{"formula": "amorphous InGaZnO4 cooled from the melt at 3 K/ps", "case": "O atom (bonded to 2 In, 1 Ga and 1 Zn; 3.11 Å from the defect) at interstitial H (charge -1; as H on metal; nearest metals Zn at 1.8 Å, In at 1.9 Å, Zn at 2.5 Å, In at 3.4 Å and Zn at 3.5 Å)", "xc": "HSE06 on r2SCAN geometries", "remark": "such values missed their lab check; a learned potential made the glass; usually not the lowest form at this charge; includes a lasting rearrangement of the glass", "quadrupole coupling C_Q of ¹⁷O [MHz]": -1.16}